We ran r2SCAN meta-GGA on a Ba-for-Rb substitution in vacancy-ordered double perovskite rubidium hexachloropalladate (site fraction 1/8) (remark: doubtful) and found that its cell spin magnetic moment is 0.249 Bohr magnetons and its highest spin moment of any atom is 0.034 Bohr magnetons.